Calculated properties

r²SCAN run on amorphous indium gallium zinc oxide with an atomic ratio of In:Ga:Zn = 4:2:3, In atom (with a share of the trapped electrons; neighbours O at 2.13, 2.18, 2.36, 2.38 and 2.58 Å; nearest metal In at 2.84 Å; 1.78 Å from the defect) at an O vacancy holding one H (charge -1; as H on metal; the missing O was bonded to 2 In and 1 Ga; nearest metals In at 1.8 Å, In at 1.8 Å, Ga at 2.1 Å, In at 3.1 Å and Ga at 3.2 Å) (remark: a learned potential made the glass; it may ionize in a larger cell; metals trap two of the electrons, and in HSE06 such forms are almost never as stable as charge +1) finished: gain ΔNs in sphere-integrated s-state occupation, referenced to the same atom in the defect-free system = 0.13
RPBE on r2SCAN geometries run on nickel monosilicide (NiSi) in Pnma, no. 62, Ir dissolved, element-rich limits at μi = μi(pure element) or where a vacancy formation energy reaches zero, other compounds neglected (remark: the same calculation in r2SCAN missed its lab check) finished: Ni-rich equilibrium activation enthalpy of diffusion via V_Ni, with its most stable site as the zero of energy = 4.51 eV, equilibrium activation energy for diffusion by the Ni vacancy mechanism, relative to its most stable site (Si-rich limit) = 3.59 eV
PBEsol on r2SCAN geometries run on Al3Ni2 in P-3m1, no. 164, Na diffusion by exchange with a vacancy, replacing aluminum, with an aluminum-site vacancy as its partner (remark: not checked against measurements; the host rearranges differently round the pair and the lone vacancy) finished: solute–vacancy binding energy (positive = attractive) = 1.42 eV
rev-vdW-DF2 run on dissociation step *CH2OH → *CH2 + *OH on the (110) facet of CoSi2 terminated by both Co and Si finished: TS C···O distance (bond cleavage) = 1.92 Å, rigid-slab imaginary frequency at the first-order saddle point, given as a positive number = 434 1/cm, transition-state net Bader charge of the adsorbate = -1.10 e, zero-point energy contribution to the forward activation barrier = -0.08 eV
r²SCAN run on Ga dangling bond with N_3 back-bonding and an added Br, near the SiO2/GaN interface on the polar faces, 0.7 Å inside GaN from interface 1, SiO2/GaN on the (0001) Ga face (remark: one site in one model; one charge is only metastable; a lower structure may be missing; the passivant also bonds to other atoms; the passivant doesn't stay bonded at the defect; the defect moves or rebonds away from this site; a nearby site is lower; a lower state of another sort isn't counted; the same calculation in HSE06 missed its lab check) finished: E(+1/0) − EV, with EV of GaN = -0.02 eV
transition-state theory on r2SCAN+rVV10 run on La2Si2O7 (amorphous), reaction Si-O + H2 → Si-H + H-O of one molecule with one Si-O bond, breaking one 1.64 Å bond picked to give a low-energy product, where the target Si has 4 bonds to O and the outgoing O has 1 to Si and 2 to La, the breaking one meeting the others at 96° and 108° (remark: not checked against measurements; a learned potential made the glass; other bonds change too; may be several orders of magnitude too high; the search is unsure in glasses with a metal; the highest of 3 saddles; a higher saddle may lie on the way; no tunnelling or back reaction) finished: lg r at 25 °C (reaction frequency r per bond in s⁻¹, gas uptake equilibrated at 1 bar) = -18.3
HSE06 run on BiSbTe3 in P2/m, no. 10, substitutional Fe on the Bi site, alloy with an ordered atomic arrangement (remark: a further charge may be stable; this method missed its lab check) finished: q_max (stable charge states) = 0.00 e, lowest stable defect charge state = -1 e
r²SCAN run on hexagonal lanthanum oxide, substitutional Co on the La site, total spin moment of 5 μB in the +1 charge state and 4 μB in the 0 charge state (remark: such energies were too low in their lab check) finished: vertical PL energy, conduction band electron captured by the defect at q = +1 = 2.37 eV, vertical optical ionization energy, electron to the conduction band, initial charge state 0 = 4.19 eV
r2SCAN+rVV10 run on hydroxylated In2O3 (bixbyite) (111), 3.4 bridging OH/nm^2, reaction OH* + HCOOH → O2CH* + H2O (surface group's replacement), 1.78 nm² supercell (remark: a more strongly bound state lies off this path) finished: ZPE shift of the initial-state adsorption energy (before reaction) = 0.04 eV
LDA run on polar orthorhombic (Pca21) Hf0.5Zr0.5O2 with Pr on 6.25% of the cation sites and compensating vacancies on 1.56% of the O sites, stress-free, one quasi-random Hf15Zr15Pr2O63 cell, single domain, axis 1 the long one and 3 along the polarization as counted from fluorite (remark: not checked against measurements) finished: elastic constant C44 = 86 GPa, elastic constant C55 = 84 GPa, elastic constant C66 = 118 GPa
RPBE//rev-vdW-DF2 run on reaction HCOOH* → HCO* + OH* on Ru(0001) precovered with 1.3 cod per nm², 1.59 nm² cell, cod: 1,5-cyclooctadiene (remark: not checked against measurements) finished: reaction energy for separately adsorbed reactants and products = -0.08 eV
r2SCAN+rVV10 run on freestanding ZrO2 membrane with (001) faces and 6 cation layers, derived from the monoclinic P21/c polymorph, 2×1, bare film, 2 substitutional N on O sites and 1 O vacancy in each 54 Å² cell, dopants in the surface-most cation layer (remark: not checked against measurements; the k-mesh can miss a band edge) finished: ionization energy of the surface near the dopants = 6.80 eV, VBM depth below the far-side vacuum level = 7.52 eV, E_vac − E_CBM at the surface near the dopants = 3.15 eV, electron affinity χ on the far side of the film = 3.87 eV, calculated band gap Eg (counting any surface states) = 3.65 eV
RPBE ΔSCF on r2SCAN+rVV10 geometries run on TiN(111), with a full layer of O in the places of the next N, and H on one O in three, C atom (in C2H6Al; bonded to 3 H and Al; C-Al 1.95 Å) of the adsorbed product of the step O-H* + AlMe3 → O-AlMe2* + CH4, coverage 1.08 per nm² (remark: its lab check passed, but had no case like this; an idealized termination; the product may have lower forms; the hole is probably overscreened in this small cell) finished: C 1s BE (vs. EF, one-point calibration to experiment) = 283.51 eV
rev-vdW-DF2 run on clean Ir(111), band of the symmetric Ir-N stretch of N bonded to two C and two Ir (mixed with the skeletal bend at Si bonded to three C and Ir; one mode per cell) at the reacting site before the step SiMe3* → SiMe2* + Me* (earlier: SiMe3(NMe2) dissociates at its bond to NMe2), 1.0 nm² surface cell (remark: not checked against measurements) finished: per-cell infrared absorption intensity for light polarized normal to the surface = 3.1 km/mol
transition-state theory on rev-vdW-DF2//r2SCAN+rVV10 run on bare GaAs(110), reaction N2H4 → NHNH2* + H* (dissociative adsorption), 1.35 nm² cell (remark: r2SCAN+rVV10 missed its lab check on barriers) finished: log10 r (r in s⁻¹ per free site), from the gas phase at 1 Torr and 300 °C = -3.2, log10 r (r in s⁻¹ per free site), from the gas phase at 1 Torr and 400 °C = -2.6, log10 k_ads→TS (k in s⁻¹) at 100 °C = -9.5, log10 k_ads→TS (k in s⁻¹) at 200 °C = -5.0, log10 k_ads→TS (k in s⁻¹) at 300 °C = -2.0, log10 k_ads→TS (k in s⁻¹) at 400 °C = 0.0
HISS run on O vacancy holding one H in amorphous In-Sn oxide (In:Sn = 5:1) (remark: a learned potential made the glass; not checked against measurements; in r2SCAN it would probably ionise first at most sites) finished: standard deviation over sites of the lowest single-hop migration barrier for H moving between metal atoms, charge state +1 = 0.68 eV
r2SCAN+rVV10 on rev-vdW-DF2 geometries run on clean Pt(111), ordered monolayer of the carboxylic acid C5H10O2 (R-COOH → RCOO* + ½ H2, R = butyl), 3.75 molecules/nm², 1 per cell (remark: not checked against measurements) finished: average reaction energy per adsorbate (uncoated surface and gas as reference, negative = favourable) = -0.73 eV, work function of the bare surface = 5.85 eV
r2SCAN+rVV10 on rev-vdW-DF2 geometries run on clean Au(111), ordered monolayer of the carboxylic acid C11H5F17O2 (R-COOH → RCOO* + ½ H2, R = 1H,1H,2H,2H-perfluorodecyl), 2.75 molecules/nm², 1 per cell (remark: this kind of calculation missed its lab check; such changes were mostly too negative; without the herringbone reconstruction) finished: ΔΦ = 0.31 eV
rev-vdW-DF2 run on Al(CH3)Cl2 adsorbed on Al/Cu-terminated η2-CuAl(001) (axes b < c < a) (remark: this method missed its lab check) finished: adsorption energy (negative values indicate binding) = -2.06 eV, formation energy referenced to solid Al and gas-phase CH4, HCl and H2 = -3.59 eV
r2SCAN+rVV10 run on alpha-cristobalite SiO2 (101) surface carrying 4.9 × 10¹⁴ single silanols/cm², band of the antisymmetric deformation of CH3 bonded to Si (6 modes per cell) at the reacting site before the step O-SiMe3* + ZrCp(NMe2)3 → O-Zr(C5H5)(NMe2)2* + SiMe3(NMe2) (earlier: SiMe3(NMe2) binds at O-H and loses NMe2 as HNMe2), 1.6 nm² surface cell (remark: such values missed their lab check in r2SCAN+rVV10) finished: position of the band's lowest-lying mode in the harmonic approximation = 1434 1/cm, highest harmonic frequency in the band = 1465 1/cm, ω_harm for an E-field along the surface normal = 1460 1/cm, harmonic wavenumber for an electric field parallel to the surface = 1449 1/cm
RPBE on r2SCAN+rVV10 geometries run on short-circuited capacitor of wurtzite Al0.67Sc0.33N (0001) between a Mo(110) bottom electrode and an Al(111) top electrode, 8 cation planes thick, ordered alloy with zigzag chains of the rarer cation, bcc Mo and fcc Al strained to fit the film, abrupt single-domain model, polarized away from the top interface (remark: not checked against measurements; an electrode reconstructed) finished: E⊥ in the film (normal to the film plane, negative if opposing P) = 2.4 MV/cm
HSE06 on r2SCAN geometries run on amorphous In-Ga-Zn oxide (In:Ga:Zn = 3:2:1), O atom (bonded to 2 In and 1 Ga; 3.60 Å from the defect) at an O vacancy holding one H (charge +1; as H on metal; the missing O was bonded to 1 In and 2 Ga; nearest metals Ga at 1.7 Å, Ga at 2.1 Å, In at 2.5 Å, Ga at 3.0 Å and Zn at 3.6 Å) (remark: such values missed their lab check; a learned potential made the glass) finished: ¹⁷O QCC (C_Q) = 4.71 MHz
ωB97M-V//ωB97X-D3(BJ) run on gas-phase oxygen atom transfer reaction IrCl(CO)2 + N2O → IrOCl(CO)2 + N2 finished: Eckart transmission coefficient at 100 °C for the highest-energy transition state of the singlet path = 1.4, Eckart transmission coefficient at 200 °C for the highest-energy transition state of the singlet path = 1.2, Eckart transmission coefficient at 300 °C for the highest-energy transition state of the singlet path = 1.1, Eckart transmission coefficient at 400 °C for the highest-energy transition state of the singlet path = 1.1
HSE06 on r2SCAN geometries run on gallium zinc oxide (amorphous, 2 Ga per 1 Zn), O atom (bonded to 2 Ga and 1 Zn at 1.84 to 1.93 Å), sample 5, generated by quenching, no defect introduced (remark: such values missed their lab check; a learned potential made the glass) finished: ¹⁷O QCC (C_Q) = 4.58 MHz